DFT results

HSE06 predicts that Sc_Sr in intermetallic SrYGa4 (I-4m2) (substituted fraction x = 1/5) has a density of states within about 0.4 eV of the Fermi level of 0.406 states/eV per atom.
HSE12s predicts that intermetallic MnRh3Ga2 (P2/m) has a computed band gap of 0.0 eV.
BEEF-vdW predicts that Hf_Al in B2 AlNi (Pm-3m) (12.5% Hf doping) has a density of states within about 0.4 eV of the Fermi level of 0.499 states/eV per atom.
PBEsol gives V2Te3 (R-3) (remark: not the ground state) a density of states within about 0.4 eV of the Fermi level of 0.958 states/eV per atom, a spin polarisation near the Fermi level of 60.00 %, a highest zone-centre vibration of the computed cell of 242.1 cm⁻¹ and a largest spin moment on one atom of 1.940 μB.
HSE06 predicts that the (100) surface plane of Ga3In2As3Sb2 (Imm2) (4.2 Å thick layer) has a computed smallest direct gap of 1.984 eV.
GW (G₀W₀@r²SCAN) gives Au_Se (site 2 of 2) in SeO2 (Pmc21) (substituted fraction x = 1/8) a computed widest gap near the Fermi level of 2.246 eV and a computed gap between filled and empty levels of 2.246 eV.
SG4 predicts that LuLaO2 (lutetium lanthanum oxide) (R-3m) (remark: doubtful) has a mean Fermi velocity of 4.464 10⁵ m/s.
PBEsol gives intermetallic AuAg3In (R3m) a density of states within about 0.4 eV of the Fermi level of 0.314 states/eV per atom.
HSE06 gives the (010) surface of Nb2Co3Cu (Ama2) (8.2 Å film) a work function of 4.1 eV.
r2SCAN predicts that intermetallic Mn5FeCo4 (P4/mmm) (remark: doubtful) has a lattice constant a of 2.852 Å, a lattice constant c of 14.26 Å, a density of 8.108 g/cm³, a mean distance to the nearest neighbour of 2.466 Å and a mean distance from Fe to its 8 nearest neighbours of 2.492 Å.
r2SCAN predicts that the (100) surface plane of Fe3C-type Pt3Si (8.3 Å thick layer) has a work function of 5.0 eV.
r2SCAN gives the (11-20) surface plane of W2MoCrN4 (tungsten molybdenum chromium nitride) (P-6m2) (7.0 Å thick layer) a work function of 4.5 eV.